DFT results

crystal & symmetry & system & method & result \\
\hline
Co$_3$Ni$_4$Cu$_3$ & P3m1 & - & DFT (PBEsol) & DOS within ~0.4 eV of E$_F$ 0.958 states/eV per atom; spin polarization near E$_F$ -49.24 %; highest spin magnetic moment among all atomic sites 1.758 Bohr magnetons \\
ScTaB$_4$ & Pmmm & P substitutional on B (site 1 of 2), P doping level: 25% & DFT (r2SCAN) & DOS within ~0.4 eV of E$_F$ 0.366 states/eV per atom \\